First-principles data

compound; system; functional; remark; result
zinc blende aluminum monophosphide; antimony incorporated on the phosphorus sublattice, charge state q = 0; HSE06; -; "interatomic separation r(Sb-Al) for the 4 Al atoms closest to Sb 2.56 angstrom; stretching force constant between antimony and each of its 4 nearest aluminum atoms 7.4 eV/Å²"
CH3CH2CH3 on Ru(0001); -; rev-vdW-DF2; this method missed its lab check on binding energies; "harmonic-oscillator adsorption free energy at 10 Pa, 200 °C 0.65 eV; harmonic-oscillator adsorption free energy at 10 Pa, 300 °C 0.87 eV; harmonic-oscillator adsorption free energy at 10 Pa, 400 °C 1.08 eV"
isolated neutral Co–In atom pair; lowest potential curve found, separated-atom asymptote set to zero; scalar-relativistic PBE0; not checked against measurements; "pair interaction energy at an interatomic distance of 0.3 Å 8346.9 eV; pair interaction energy at an interatomic distance of 0.35 Å 5622.7 eV; pair interaction energy at an interatomic distance of 0.4 Å 3914.1 eV; pair interaction energy at an interatomic distance of 0.45 Å 2823.6 eV; pair interaction energy at an interatomic distance of 0.5 Å 2051.0 eV; pair interaction energy at an interatomic distance of 0.6 Å 1079.8 eV"
the gas-phase reaction Hf(MeCp)2(CH3)2 + Si(OH)(NH2)3 → Hf(OSi(NH2)3)(MeCp)(CH3)2 + MeCpH; "second reactant: a molecular model of a silanol on nitride; surface modeled: silicon nitride; MeCpH: 1-methylcyclopentadiene"; ωB97X-D3(BJ); -; "entropy of the singlet transition state relative to the separated reactants at 298 K and 1 bar -198.7 J/(mol K); ΔZPVE from the separated reactants to the singlet TS -11.4 kJ/mol"
gas-phase reaction SiI3N(CH3)2 → SiIN(CH3)2 + I2; -; rev-vdW-DF2//PBE0-D3(BJ); "the same calculation in ωB97M-V missed its lab check on main-group barriers; the saddle lies below the separated products"; enthalpy of activation at 298 K for a single step 216.4 kJ/mol
non-crystalline In–Ga–Zn oxide with [In]:[Ga]:[Zn] = 1:1:2; "In atom (bonded to 5 O; 3.02 Å from the defect) at interstitial H (charge -1; as a hydroxyl; nearest metals Ga at 2.5 Å, In at 2.7 Å, Ga at 2.8 Å, In at 3.0 Å and Zn at 3.1 Å)"; r2SCAN; "not checked against measurements; a learned potential made the glass; the structure isn't a minimum in HSE06; metals trap two of the electrons, and in HSE06 such forms are almost never as stable as charge +1; includes a lasting rearrangement of the glass; without the cell's charged background, about 0.2 eV higher per unit of positive charge; with the core hole its sign may differ"; "initial-state contribution to the In 1s binding energy shift from the average over In atoms in the defect-free film 0.01 eV; change in the atom's initial-state In 1s binding energy on introducing the defect 0.51 eV"
amorphous SiO2 with 4.1 OH per nm²; "etch step (*O)SiF3 + HF(g) + HF(g) → *OH + HF(g) + SiF4(g) (HF breaking the last Si-O back bond, with a second HF as the proton's relay; once the site has reacted with 2 HF), at a site where one Si atom starts bonded to F at 1.56, F at 1.57, F at 1.57, O at 1.60 Å, 1.45 nm² cell"; RPBE//r²SCAN+rVV10; "not checked against measurements; one patch of a glass that a learned potential made; one site of one small amorphous model; the surface is metastable, as it has a lower form"; "pre-reaction coadsorption energy of both molecules, negative when bound -0.34 eV; reaction energy at infinite separation of both reactants and products -0.32 eV; reaction energy from the separated reactants to the separated products, at the best site found -0.47 eV; energy of the adsorbed product state with respect to the separated reactants -0.46 eV"
titanium-doped Hf0.5Zr0.5O2 in the polar Pca2_1 phase, Ti on 9.38% of cation sites; fully relaxed, one Zr15Hf14Ti3O64 special quasirandom structure (SQS), single-domain, x_1 along the long axis and x_3 along P, with P referenced to fluorite; LDA; not checked against measurements; "e33 piezoelectric coefficient -2.13 C/m2; e31 piezoelectric coefficient -2.45 C/m2; e32 piezoelectric coefficient -2.13 C/m2; e15 piezoelectric coefficient -0.43 C/m2; e24 piezoelectric coefficient 0.77 C/m2"
an isolated pair of neutral Nb and Xe atoms; lowest electronic state found, relative to the separate atoms; scalar-relativistic MP2; not checked against measurements; "pair interaction energy at an interatomic distance of 0.8 Å 643.3 eV; pair interaction energy at an interatomic distance of 0.9 Å 413.9 eV; pair interaction energy at an interatomic distance of 1 Å 276.3 eV; pair interaction energy at an interatomic distance of 1.1 Å 187.8 eV; pair interaction energy at an interatomic distance of 1.2 Å 128.5 eV; pair interaction energy at an interatomic distance of 1.3 Å 88.96 eV"
gas-phase ion-pair formation e⁻ + MgMe(OH) → Mg(OH)⁺ + CH3⁻ + e⁻; -; CCSD(T)//ωB97X-D3(BJ); not checked against measurements; thermochemical threshold Eth(0 K) 10.07 eV
P21/c monoclinic phase of Hf0.5Zr0.5O2 with C dopants occupying 12.5% of cation sites; fully relaxed, single Hf14Zr14C4O64 SQS; r2SCAN; not checked against measurements; mean electronic dielectric constant 4.35
gaseous W(CO)5(PF3); -; PBE0-D3(BJ); -; "molecular dipole moment 0.07 D; HOMO energy level -7.30 eV; theoretical H-L gap 5.30 eV; ZPVE 138.0 kJ/mol; standard molar entropy at 298 K 564 J/(mol K); harmonic frequency of the mode with the highest IR intensity 2088 cm^-1"